DFT results

r²SCAN gives Sr2PdPt3Sb4 in P-4m2, No. 115 a formation energy of -0.86 eV per atom.
r²SCAN gives Zr4Ga2S in C2/m, No. 12 a formation energy of -0.95 eV per atom.
r2SCAN+rVV10 predicts that ThTe3 in P21/m has a formation energy of -1.14 eV per atom.
r²SCAN gives Ba3ZnGa3 in C2/m, No. 12 a formation energy of -0.40 eV per atom.
r²SCAN predicts that Ir2ZnAl in P4/mmm has a formation energy of -0.66 eV per atom.
r²SCAN predicts that Co2Ge (dicobalt germanide) in P4/nmm, No. 129 has a formation energy of 0.07 eV per atom.
r²SCAN predicts that PdRhIrO6 in P-31c has a formation energy of -0.69 eV per atom.
r2SCAN+rVV10 predicts that Cd2PdCl8 in C2/m, No. 12 has a formation energy of -0.97 eV per atom.
r2SCAN+rVV10 predicts that CsYbGeTe3 in Cmcm, No. 63 has a formation energy of -1.02 eV per atom.
r²SCAN predicts that ThRuAl in Pnma, No. 62 has a formation energy of -0.68 eV per atom.
r2SCAN+rVV10 predicts that Rb2NaAsBr6 in P21/c has a formation energy of -1.36 eV per atom.
r²SCAN predicts that In2HfTeO8 in Cmmm, No. 65 has a formation energy of -2.06 eV per atom.